Ag2SnSbTe4 (P2/m), manganese substituting for antimony (MnSb), site fraction 1/4 by PBEsol => DOS within ~0.4 eV of E_F 0.359 states/eV per atom, DOS spin polarization near E_F 12.37 %, total magnetic moment per cell 3.817 μB, largest atomic spin magnetic moment 3.942 μB
Sr4HgPb2 (R-3m) by r²SCAN+rVV10 (remark: doubtful: the gap is so narrow that the bands may be inverted) => conduction-band effective mass 0.38 mₑ
YSeF(10-10) surface (P6_3/mmc), 10.5 Å slab by vdW-DF3-opt1 => calculated electronic band gap 1.99 eV
SrMgH4 (Cmc2_1) by MACE-MPA-0 (machine-learned potential) => formation enthalpy -0.46 eV/atom
Bi2AlGaO6 (Pcc2) by HSE06 (remark: doubtful: it includes the strain energy of another functional's geometry) => mixing energy relative to BiGaO3 and BiAlO3 in the Pcca structure 2.082 meV/atom
La5Ir2O12 (C2/m) by PBEsol (remark: doubtful: a missing or small moment may come from starting with too little spin, or none) => DOS within ~0.4 eV of E_F 0.327 states/eV per atom
Fe2Mo(10-10) surface (P6_3/mmc), 8.0 Å slab by r2SCAN => net magnetization 1.79 Bohr magnetons per atom
RhPd, (0001) film, about 9 Å thick ({0001} on the underlying hexagonal axes), with Au for the outermost Pd by rVV10 => electron work function 5.44 eV
MoTlOI4 (C2), nanosheet, number of layers: 1 by r²SCAN+rVV10 (remark: not the ground state) => cleavage energy E_cl 0.27 J m⁻²
wolframite InNbO4, silver substituting for indium (AgIn), site fraction 1/4 by LDA (remark: doubtful: the moment doesn't fit the electron count, so bands are partly filled on this k-mesh) => total magnetic moment per cell 1.818 μB, largest atomic spin magnetic moment 0.629 μB
Mg2AgAlSe4 (I-42m) by r2SCAN => calculated minimum vertical band gap 2.459 eV
In2Al3N5 (C2), (100) surface, 7.3 Å film by N12 => E_vac − E_VBM 3.80 eV
AlSiO3, film, in (10-10) orientation,, ~8 Å thick, indexed on the ordered crystal's axes, outermost O replaced by Te by mBEEF => electron affinity χ 3.00 eV
MgSc2HfN4 (P2/m), neutral Sc vacancy (site 2 of 2), 32-atom cell, from the pure elements by HSE06 (remark: doubtful: it includes the strain energy of another functional's geometry) => formation energy E_f 11.52 eV
PbSn3S4 (Pm), neutral native lead interstitial (Pb_i), 32-atom cell, μ_i = μ_i(pure element) by r²SCAN+rVV10 => formation energy E_f 3.01 eV
Pt2SeSO8 (Amm2) by mBEEF (remark: doubtful: it includes the strain energy of another functional's geometry) => mixing energy relative to PtSeO4 and PtSO4 in the Cmcm structure 0.722 meV/atom